First-principles data

## Cu₂MoO₄ [I-4, No. 82]
DFT (r2SCAN) results
cell volume per atom: 13.8 Å3/atom

## KMo₂O₄ [P-1, No. 2]
DFT (r2SCAN) results
ρ: 5.18 g/cc
energy above the lowest-energy combination of other phases: -4 meV per atom
cohesive energy per atom: 5.43 eV per atom

## PbBi4Si5O18 [Pm], (010) surface, slab: large
the study of adsorption in HSE06 (starting from r2SCAN's structures) results
ΔE_ads(OH) at the HSE06 level: 2.43 eV

## Zr₅C₄(0001) [R-3m, No. 166]
DFT (r2SCAN) results
work function Φ: 3.66 eV

## LiAlTa₂Nb₂O₁₂ [C2/m, No. 12]
DFT (r2SCAN) results
net spin moment: 0.00 μ_B/atom

## GdHf3Ti8O23Cl [P1]
DFT (r2SCAN) results
cell volume per atom: 12.1 Å3/atom

## Li₇Zn₈N₈ [F-43m, No. 216]
DFT (r2SCAN) results
enthalpy of formation: -0.32 eV per atom

## L12 CoPt₃
DFT (r2SCAN) results
ρ: 18.44 g/cc
energy above the lowest-energy combination of other phases: -3 meV per atom
cohesive energy per atom: 5.58 eV per atom
N(EF): 0.79 per eV per atom

## Cu2Ti5O12 [P21/c]
r2SCAN+U results
enthalpy of formation: -2.73 eV per atom

## Mg₃ZnO₄ [I4/mmm, No. 139]
r2SCAN+rVV10 results
enthalpy of formation: -2.67 eV per atom

## K₂AgSb [Cmcm, No. 63], hydrogen interstitial
r2SCAN+rVV10, against HSE06's band edges results
donor energy level below the bottom of the conduction band: 0.73 eV
acceptor level above the VBM: 0.96 eV
distance of the deepest charge transition level from the closer band edge: 0.73 eV

## Ru₃GaGeAs [Amm2, No. 38]
DFT (r2SCAN) results
theoretical energy band gap: 0.00 eV